Calculations on a single Hf adatom supported on a WSe2 monolayer sheet with HSE06//r2SCAN+rVV10 (remark: the same calculation in r2SCAN+rVV10 missed its lab check on barriers; the adatom is metastable, as it's lower once it enters or rearranges the surface) yield a hopping diffusion barrier in the easiest direction of 0.577 eV.
With HSE06 on r2SCAN+rVV10 geometries, we obtain for Mg/Ti co-substituted GaN in the layered hexagonal phase, kept flat, with cation-site fractions of 8.33% and 8.33%, respectively (wz (0001) in-plane lattice, ε_∥ = 0%, 1 SQS, Ga40Mg4Ti4N48) (remark: this method missed its lab check) a calculated band gap (counting any defect levels) of 2.9 eV.
Calculations on an O atom (neighbours Ga at 1.93 Å (which has 4 O), In at 2.14 Å (4 O), Ga at 2.22 Å (5 O), In at 2.24 Å (5 O)) in amorphous indium-gallium oxide (3:1 In:Ga) (melt-quench model no. 7, without defects, 1 eV smearing, energy calibration from the experimental ZnO peak position) with LAK with a full core hole on r2SCAN geometries (remark: not checked against measurements; a learned potential made the glass) yield a peak cross-section of the O K-edge absorption (1st of 3 peaks) of 1.10 Mb, a peak cross-section of the O K-edge absorption (2nd of 3 peaks) of 0.86 Mb and a peak cross-section of the O K-edge absorption (3rd of 3 peaks) of 0.70 Mb.
With HSE06 on r2SCAN geometries, we obtain for V_Ge at the 90° Shockley partial dislocation line in cubic Ge (Fd-3m, #227) (Burgers vector 1/6⟨112⟩, line along ⟨110⟩, glide plane (111), core structure: glide set, with the single-period reconstruction, one defect per 16.1 Å of line) (remark: not checked against measurements; an electronic state is unsure) a most stable charge state (at the core, Fermi level at mid-gap) of -1 e, a most stable charge state (in the bulk, Fermi level at mid-gap) of -2 e, a transition level above the bulk valence band (0/-1, at the core) of 0.36 eV, a transition level above the bulk valence band (0/-1, in the bulk) of 0.23 eV, a transition level above the bulk valence band (-1/-2, in the bulk) of 0.34 eV and a transition level above the bulk valence band (-2/-3, in the bulk) of 0.56 eV.
With r²SCAN, we obtain for a complex of a nitrogen substitutional and a sulfur substitutional in diamond cubic Si (N↑ − N↓ equivalent to 0 μB at q = +1 and 1 μB at q = 0) (remark: depends on the cell's size) a mass-weighted displacement ΔQ between the charge states (+1/0) of 0.43 amu^½ Å and a largest displacement of an atom between the charge states (+1/0) of 0.02 Å.
With r²SCAN, we obtain for Mn on the Mo site at the coincidence interface between tetragonal MoSi2(110) and Ti-terminated TiN(111) (one solute per 0.71 nm² of interface, lattice-matched at 4:9 surface cells with a 0.1° twist, mismatch strain of 0.9% and 0.6% taken up by TiN) (remark: not checked against measurements; an idealized interface, with no sites tried inside the TiN) a segregation energy from a substitutional site in bulk MoSi2 (negative if bound) (most stable site) of -0.74 eV.
Calculations on C on O's site next to Ti on In's site in bixbyite In2O3 (Ia-3) (charge +2, spin 1/2, on the In site with 6 O at a mean 2.19 Å, about C1 symmetry, nucleus: In with 5 O at 2.12 to 2.16 Å, 3.46 Å from the atom with the most spin) with HSE06 (remark: the isotropic part lacks core polarization) yield a principal ¹¹⁵In hyperfine value (smallest in size) of 36.9 MHz, a principal ¹¹⁵In hyperfine value (middle in size) of 37.3 MHz and a principal ¹¹⁵In hyperfine value (largest in size) of 46.2 MHz.
With LC-ωPBE-D3(BJ)/SMD//B3LYP-D4, we obtain for Si–N bond scission by N(CH3)4⁺/OH⁻ in water for the Si(NH2)2(OH)-N(SiH3)2 cluster model of silicon nitride (3 additional explicit water molecules, 1 M preassociated etchant, associative pathway) (remark: this method missed its lab check) a Gibbs energy of the reactant complex relative to the separated reactants (25 °C) of -8.0 kJ/mol, a Gibbs energy of the first transition state relative to the separated reactants (Si-O forms and H transfer, 25 °C) of 51.3 kJ/mol, a Gibbs energy of the intermediate relative to the separated reactants (adduct, 25 °C) of 21.4 kJ/mol, a Gibbs energy of the second transition state relative to the separated reactants (Si-N breaks and H transfer, 25 °C) of 59.4 kJ/mol and a Gibbs energy of the product complex relative to the separated reactants (25 °C) of -25.5 kJ/mol.
With harmonic transition-state theory on RPBE//rev-vdW-DF2, we obtain for the reaction MoCl* → Mo* + Cl* on Si-terminated Mo3Si(110) precovered with 5.9 O per nm² (1.35 nm² cell) (remark: the barrier may be too high, as the path starts above the reactants' lowest state; the layer rearranges into a higher form than its reference, and a lower one may exist) a log10 of the forward rate constant in s⁻¹ (200 °C) of 0.6, a log10 of the forward rate constant in s⁻¹ (300 °C) of 2.6 and a log10 of the forward rate constant in s⁻¹ (400 °C) of 4.0.
With ωB97X-D3(BJ), we obtain for the encounter complex of Pt(acac)2 and HN(CH3)2 prior to gas-phase protonolysis of an acac ligand, forming Pt(N(CH3)2)(acac) + Hacac (singlet; Hacac: acetylacetone (enol), acac: acetylacetonate) a Pt-O distance (bond that the reaction breaks) of 2.00 Å, a Pt-O Mayer bond order (bond that the reaction breaks) of 0.57, a H-N distance (bond that the reaction breaks) of 1.04 Å, a H-N Mayer bond order (bond that the reaction breaks) of 0.89, a Pt-N distance (bond that the reaction forms) of 2.03 Å and a Pt-N Mayer bond order (bond that the reaction forms) of 0.69.
With r2SCAN with HSE06 band edges + a polaron self-interaction correction, we obtain for cadmium at the zirconium position in HfZrO4 (P-1, #2) (alloy with ordered site occupancies, growth conditions best suited to forming the defect, μ_Cd − μ_Cd(elemental) = -1.42 eV, μ_Zr − μ_Zr(elemental) = -9.04 eV) (remark: not checked against measurements) a formation energy with Fermi level at valence band top (charge -1) of 4.67 eV.
Calculations on a complex of gallium at the aluminum position and gallium at the aluminum position in wurtzite AlN (P6_3mc, #186) (charge 0, atom: N with 2 Al at 1.87 Å and 2 Ga at 1.94 to 1.95 Å, 1.9 Å from the defect) with PBEsol ΔSCF on r2SCAN geometries (remark: such values missed their lab check) yield a core-level N 1s binding-energy shift (relative to the perfect crystal) of 0.14 eV.
Calculations on Re on Y's site in YAG (Y3Al5O12) (Ia-3d) with DD-RSH-CAM yield a lowest stable charge of -2 e.
With RPBE, we obtain for C diffusion along the Σ19 (116)[1-10] symmetric tilt grain boundary in bcc Mo (remark: the same calculation in r2SCAN missed its lab check) a migration barrier of the interstitial C (along [1-10]) of 0.95 eV and a migration barrier of the interstitial C (along [33-1]) of 3.11 eV.
With r²SCAN, we obtain for As on Ga's site with added H near the interface of Al2O3 on As-terminated In0.5Ga0.5As(001) (depth 5.5 Å in the In0.5Ga0.5As, upper As-terminated (001) face against Al2O3, interface 1) (remark: one site in one model; one charge is only metastable; the passivant doesn't stay bonded at the defect; the same calculation in HSE06 missed its lab check) a transition level above valence band of In0.5Ga0.5As (+1/0) of 0.42 eV and a transition level above valence band of In0.5Ga0.5As (+1/-1) of 0.39 eV.
Calculations on RuCl4(ad) + Al(CH3CH(CH2)CH3)3(ad) → RuCl3(ad) + Al(CH3CH(CH2)CH3)3Cl(ad) on RuAl(100) (Al-terminated) with rev-vdW-DF2 (remark: this method missed its lab check; a lower minimum lies just before the saddle; further bonds break past the saddle) yield an activation barrier from the separately adsorbed reactants of 0.44 eV.
With LAK on r2SCAN geometries, we obtain for an In atom (bonded to 6 O; 2.55 Å from the defect) at interstitial H (charge +1; as a hydroxyl; nearest metals In at 2.6 Å, In at 2.7 Å, In at 2.7 Å, Zn at 2.9 Å and Ga at 2.9 Å) in non-crystalline In–Ga–Zn oxide with [In]:[Ga]:[Zn] = 5:1:6 (remark: such values missed their lab check, which had only other elements; a learned potential made the glass; includes a lasting rearrangement of the glass) a quadrupole coupling C_Q of ¹¹⁵In of 127 MHz.
With r2SCAN on HSE06 geometries, we obtain for a complex of iron at the gallium position and hafnium at the gallium position in monoclinic Ga2O3 (charge +1, spin 5/2, on the Ga site with 6 O at a mean 2.00 Å and the Ga site with 6 O at a mean 2.00 Å, about C1 symmetry, nucleus: O with 2 Ga at 1.84 Å and 1 Fe at 1.96 Å, 1.96 Å from the atom with the most spin) (remark: in a test radical the isotropic part was over 25% off the all-electron value) an isotropic ¹⁷O hyperfine coupling a of -17.9 MHz and an axial ¹⁷O hyperfine coupling b (A∥ = a + 2b) of -1.72 MHz.
Calculations on an O atom (bonded to 3 In and 1 Zn; 3.14 Å from the defect) at an O vacancy holding two H (charge +2; as one H on metal and a hydroxyl; the missing O was bonded to 2 In and 2 Zn; nearest metals Zn at 1.9 Å, In at 2.1 Å, Zn at 2.6 Å, In at 3.0 Å and In at 3.6 Å) in amorphous In-Zn oxide (In:Zn = 1:1) with r²SCAN (remark: not checked against measurements; a learned potential made the glass; without the cell's charged background, about 0.2 eV higher per unit of positive charge; with the core hole its sign may differ) yield an initial-state O 1s binding-energy shift (relative to its element's mean in the defect-free film) of 0.22 eV and an initial-state O 1s binding-energy shift (relative to the same atom without the defect) of 0.15 eV.
With harmonic transition-state theory on optB88-vdW//rev-vdW-DF2, we obtain for the surface reaction WOF4_ad → WOF3_ad + F_ad on Si-terminated WSi2(112) (tetragonal phase) in the presence of 5.6 coadsorbed I per nm² (periodic surface cell of 1.24 square nanometres) (remark: the same calculation in rev-vdW-DF2 missed its lab check on clean surfaces' barriers; the layer has a lower arrangement that the search missed; the surface itself rearranges; the layer rearranges into a higher form than its reference, and a lower one may exist; may include a further rebuilding of the surface; may be too fast, as any rise to the separated fragments isn't counted) a log10 of the reaction probability per collision from the gas (300 °C, if the layer doesn't block it) of -8.8.
With HSE06 on r2SCAN geometries, we obtain for an O atom (bonded to 4 In at 2.07 to 2.36 Å) in amorphous In-Ga-Zn oxide (In:Ga:Zn = 4:1:1) (defect-free, quenched sample 5) (remark: such values missed their lab check; a learned potential made the glass) a quadrupole coupling C_Q of ¹⁷O of 2.87 MHz.
Calculations on the reaction O-Cu(acac)* + N2H4 → O-Cu(NHNH2)* + Hacac (co-reactant's ligand exchange; following O-H* + Cu(acac)2 → O-Cu(acac)* + Hacac; the grafted Cu is bonded to one O of the surface) on α-cristobalite SiO2(101) terminated by 4.9 non-geminal single silanol groups per nm² (1.63 nm² simulation cell) with r2SCAN+rVV10 yield a Bader charge of the reacting Cu atom at the transition state of 0.89 e and a Bader charge of the reacting N atom at the transition state of -0.63 e.
Calculations on an O atom (neighbours Ga at 1.84 Å (which has 4 O), Ga at 1.89 Å (5 O), Zn at 2.02 Å (5 O)) in amorphous gallium-zinc oxide (5:1 Ga:Zn) (defect-free, melt-quenched sample 8) with HSE06 ΔSCF on r2SCAN geometries (remark: not checked against measurements; a learned potential made the glass) yield a core-level O 1s binding-energy shift (relative to its element's mean in the defect-free film) of -0.15 eV.
With rev-vdW-DF2//r2SCAN+rVV10, we obtain for SiF4 adsorbed on GaN(0001), with NH2 on three in four of the top Ga atoms and NH3 on the rest (coverage 0.95 per nm², intact) (remark: not checked against measurements; the slab has an unscreened polarization field) an adsorption energy (negative if bound) of -0.23 eV.
With HSE06, we obtain for a complex of germanium at the yttrium position and an oxygen vacancy in cubic Y2O3 (charge -2, spin 1/2, on the Y site with 6 O at a mean 2.28 Å, about C1 symmetry, nucleus: O with 3 Y at 2.15 to 2.23 Å, 3.29 Å from the atom with the most spin) a principal ¹⁷O hyperfine value (smallest in size) of -12.2 MHz, a principal ¹⁷O hyperfine value (middle in size) of -12.3 MHz, a principal ¹⁷O hyperfine value (largest in size) of -24.2 MHz and a core-polarization part of the isotropic ¹⁷O hyperfine coupling of 3.09 MHz.
With GGA-PBEsol, we obtain for GaInS3 monolayer, α-In2Se3 structure, sulfur-gallium-sulfur-indium-sulfur from the bottom (reversed form, fourfold metal above, in the cell of the polar form with fourfold metal below) (remark: not checked against measurements) an energy relative to the polar form of 440.50 meV per 5-atom cell and an electrostatic potential step (vacuum above minus below) of 1.287 V.
With B3LYP-D4/C-PCM, we obtain for the second intermediate of Si–N bond scission in SiF3–NHCH3 (SiCN cluster model) by aqueous HF together with H3O⁺ (3 further explicit waters, etchant at 1 mol/L, its parts already together, associative path; at this point: adduct) a Si-N distance (bond to the leaving group) of 1.938 Å, a Si-O distance (new bond) of 1.894 Å and an angle between the new bond and the bond to the leaving group of 87 degrees.
With HSE06, we obtain for Sc on Si's site in Si2N2O (Cmc21) (net spin 2 μB at charge +1 and 1 μB at charge 0) a transition level above valence band (+1/0) of 0.08 eV and a transition level below conduction band (+1/0) of 6.52 eV.
With DD-r2SCAN, we obtain for a complex of aluminum at the tin position and tantalum at the tin position in rutile SnO2 (energetically preferred configuration in each charge state) (remark: the supercell may bias an open shell's anisotropy; not checked against measurements) a slope of the formation energy with tensile biaxial strain in the (001) plane (charge +1, Fermi level at the valence band top) of 93 meV/% and a slope of the formation energy with tensile strain under uniaxial stress along [100] (charge +1, Fermi level at the valence band top) of 18 meV/%.
Calculations on iridium at the nickel position in cubic NiSi2 (Fm-3m, #225) (Δμ_i ≤ 0 and vacancy E_f ≥ 0 as the only bounds on the rich limits, no limits from other compounds) with r²SCAN (remark: not checked against measurements) yield a solution energy (Ni-rich, Ir from bulk Ir) of -1.55 eV and a solution energy (Si-rich, Ir from bulk Ir) of -1.89 eV.
Calculations on antipolar orthorhombic (Pbca) HfO2 where Sr occupies 3.12% of the cation sites and the O sublattice has 1.56% compensating and 1.56% uncompensated vacancies (zero stress, one Hf31SrO62 special quasirandom structure (SQS)) with r²SCAN (remark: not checked against measurements) yield an energy relative to the polar Pca21 phase of -16.2 meV per formula unit.
Calculations on an O atom (bonded to 2 In and 2 Zn; 4.00 Å from the defect) at two interstitial H from a split H2 (charge 0; as one H on metal and a hydroxyl; the metals nearest to either H are Zn at 1.6 Å, Zn at 1.9 Å, Ga at 2.3 Å, Zn at 2.5 Å and In at 2.7 Å) in non-crystalline In–Ga–Zn oxide with [In]:[Ga]:[Zn] = 3:1:2 with r²SCAN (remark: not checked against measurements; a learned potential made the glass; includes a lasting rearrangement of the glass; with the core hole its sign may differ) yield an initial-state O 1s binding-energy shift (relative to its element's mean in the defect-free film) of 0.74 eV and an initial-state O 1s binding-energy shift (relative to the same atom without the defect) of 0.22 eV.